Simulation summary

diamond (111) terminated with 2/3 F and 1/3 H under −3% strain; HSE06 hybrid DFT; ionisation potential 7.12 eV; electron affinity 1.79 eV
diamond (111) terminated with 2/3 H and 1/3 OH under −2% strain; HSE06 hybrid DFT; ionisation potential 4.30 eV
⅓ CN + ⅓ NC + ⅓ P on the C face of 3C-SiC(111) at −2.3% strain; our DFT code (r²SCAN); ionisation potential 10.2 eV; electron affinity 8.62 eV
equimolar monolayer of CH₃, chlorine and hydrogen on the silicon (111) surface under a strain of +3%; our DFT code (r²SCAN); ionisation potential 4.83 eV; electron affinity 4.28 eV
Ge(111) surface with 2/3 ML of P and 1/3 ML of Cl at a strain of +1.2%; HSE06 hybrid DFT; ionisation potential 5.84 eV; electron affinity 5.44 eV
Si(111) terminated with 2/3 F and 1/3 CN under +2% strain; VASP (HSE06); ionisation potential 8.04 eV